Ta2WPtSiGe3 (space group Pm)
functional: PBE
remark: doubtful: the cell and its end members may not have kept one structure
excess enthalpy over a mechanical mixture of Pm Ta2WPtSi4 and Pm Ta2WPtGe4: 0.689 meV atom⁻¹